With RPBE ΔSCF on r2SCAN+rVV10 geometries, we obtain for a surface Cu atom (bonded to 9 Cu, and to Sn of the adsorbate; 0.1 Å below the adsorbate-free surface's top heavy atom) beside reacted SnBr4 (split into Br2Sn (on Cu) and 2 × Br (on Cu)) on pristine Cu(111) (coverage = 1.14/nm2) (remark: its lab check passed, but had no case like this; other products may be lower) a Cu 2p3/2 core-level binding energy (CLBE, Fermi-level reference, aligned to one measured peak) of 933.02 eV and a Cu 2p3/2 binding energy shift relative to the substrate peak of 0.21 eV.